Calculated properties

* MgAg2MoSe4 [I-4]: HSE12s (remark: not the ground state) elastic constant C33 57.81 GPa, elastic constant C44 17.05 GPa, largest on-site spin moment 1.545 μ_B, Poisson's ratio (Hill) 0.376, longitudinal sound velocity vl (polycrystalline) 3.599 km s⁻¹, polycrystalline transverse sound velocity 1.607 km s⁻¹
* ordered ZrCuGe0.5Si0.5Sb [P-4m2]: HSE06 elastic constant C33 128.9 GPa, elastic constant C44 62.80 GPa, Poisson's ratio (Hill) 0.265, longitudinal sound velocity vl (polycrystalline) 5.060 km s⁻¹, polycrystalline transverse sound velocity 2.861 km s⁻¹, Debye temperature from elastic constants 358.6 K
* HfCaCl6 [R-3]: LDA elastic constant C33 51.04 GPa, elastic constant C44 20.29 GPa, Poisson's ratio (Hill) 0.300, longitudinal sound velocity vl (polycrystalline) 3.737 km s⁻¹, polycrystalline transverse sound velocity 1.995 km s⁻¹, Debye temperature from elastic constants 230.6 K
* BaHSI [P63mc]: LDA elastic constant C33 34.15 GPa, elastic constant C44 8.68 GPa, Poisson's ratio (Hill) 0.413, longitudinal sound velocity vl (polycrystalline) 2.686 km s⁻¹, polycrystalline transverse sound velocity 1.034 km s⁻¹, Debye temperature from elastic constants 111.4 K
* cadmium metastannate [R-3], on the lattice of MgSnO3: PBEsol elastic constant C33 203.3 GPa, elastic constant C44 40.44 GPa, Poisson's ratio (Hill) 0.403, longitudinal sound velocity vl (polycrystalline) 5.998 km s⁻¹, polycrystalline transverse sound velocity 2.418 km s⁻¹, Debye temperature from elastic constants 362.9 K [observed: unstrained CdSnO3 (perovskite structure, Pnma): longitudinal speed of sound = 6.33 km/s (polycrystal), transverse speed of sound = 3.38 km/s (polycrystal)]
* Mo2V3Al2 [R-3m]: PBEsol elastic constant C33 316.2 GPa, elastic constant C44 58.64 GPa, Poisson's ratio (Hill) 0.332, longitudinal sound velocity vl (polycrystalline) 6.581 km s⁻¹, polycrystalline transverse sound velocity 3.300 km s⁻¹, Debye temperature from elastic constants 454.9 K
* Lu3O [P63/mcm], on the lattice of Sc3O: r2SCAN elastic constant C33 213.0 GPa, elastic constant C44 68.86 GPa, Poisson's ratio (Hill) 0.276, longitudinal sound velocity vl (polycrystalline) 4.184 km s⁻¹, polycrystalline transverse sound velocity 2.328 km s⁻¹, Debye temperature from elastic constants 292.8 K
* AgW4 [I4/m]: HISS elastic constant C33 440.0 GPa, elastic constant C44 115.8 GPa, Poisson's ratio (Hill) 0.349, longitudinal sound velocity vl (polycrystalline) 4.837 km s⁻¹, polycrystalline transverse sound velocity 2.326 km s⁻¹, Debye temperature from elastic constants 309.0 K